Simulation summary

Within DFT (r2SCAN), Dy2CdGe2 [P4/mbm] is found to have a resistivity at 300 K of a square wire 8 nm wide in r2SCAN of 48.9 μΩ cm.